Computed values

formula  symmetry  method  result
Mg3SnSe4  I-42m  r2SCAN+rVV10  Sn 5s PDOS per atom integrated over occupied states 2.0; barycentre of the filled part of the Sn 5s band referenced to the valence band edge Ev -5.95 eV; Sn 5p PDOS per atom integrated over occupied states 1.7; Se 4p PDOS per atom integrated over occupied states 5.2; barycentre of the filled part of the Se 4p band referenced to the valence band edge Ev -3.17 eV
GdOF  P4/nmm  r²SCAN  average QTAIM atomic volume of Gd 14.4 Å³; average QTAIM atomic volume of O 13.8 Å³; average QTAIM atomic volume of F 13.9 Å³
CaLi2O7Ta2  Cmcm, orthorhombic  r²SCAN  average QTAIM atomic volume of Li 3.1 Å³; average QTAIM atomic volume of Ca 11.7 Å³; average QTAIM atomic volume of Ta 9.0 Å³; average QTAIM atomic volume of O 14.6 Å³
Be2F8K2Sr  R-3m, rhombohedral  r²SCAN  conduction-band effective mass 0.57 m_e
NaVP2Se6  C2  r2SCAN+rVV10  mh* (∥ layers) 2.9 m_e; effective hole mass for density of states calculations 2.7 m_e; valence band effective density of states Nv at 300 K 1.1e+20 per cm³; splitting between the top valence band and the next same-spin band 0.19 eV; separation of the valence-band edges of the two spin channels 0.66 eV
AgLaSn  P6_3mc, hexagonal  HSE06  calculated band gap in the presence of spin-orbit coupling 0.00 eV
BIrPt  P2_1/m, monoclinic  r²SCAN  average QTAIM atomic volume of Ir 16.0 Å³; average QTAIM atomic volume of Pt 16.6 Å³; average QTAIM atomic volume of B 5.7 Å³
CaYCu2  Amm2  r²SCAN  plasma energy 3.80 eV; root-mean-square Fermi velocity 4.58 ×10⁵ m/s; figure of merit ρ0λ 17.0 ×10⁻¹⁶ Ω m²; min. plasma freq. 3.06 eV; maximum Drude plasma frequency 4.37 eV; product of resistivity and electron mean free path along the most favourable axis 13.3 ×10⁻¹⁶ Ω m²
Cl6CsKMn2  C2/c, monoclinic  r2SCAN+U+rVV10  hole effective mass at 4 degrees from the crystallographic a direction 11 m_e; mh* (∥ b) 16 m_e
NaZnHf2F11  C2/m  r²SCAN  splitting of the top two valence bands 0.11 eV
Br6GeSc4  Pbam, orthorhombic  r2SCAN+rVV10  NN Sc–Ge separation 2.57 Å; NN Sc–Br separation 2.73 Å
α-PtO2  P-3m1  r2SCAN+rVV10 shifted to the HSE06 gap  refractive index perpendicular to the c axis at 589 nm 3.07; refractive index for 589 nm light polarised parallel to the c-axis 2.32
C3Hf4N2Sc  R-3m, rhombohedral  r²SCAN  V/N 12.1 Å³ per atom
FrPdF5  Imma  r2SCAN shifted to the HSE06 gap  n (E ∥ a, λ = 589 nm) 1.97; refractive index along the b axis at 589 nm 1.77; refractive index for 589 nm light polarised parallel to the c-axis 1.80
AgSn2Te3  Immm, orthorhombic  r2SCAN+rVV10  V/N 28.6 Å³ per atom
Sc2Rh5B2Sb  P4/mbm  r²SCAN  small-sphere absorption in water over the 400–700 nm range 13 μm²/μm³; small-sphere absorption in water over the 700–1350 nm range 5.3 μm²/μm³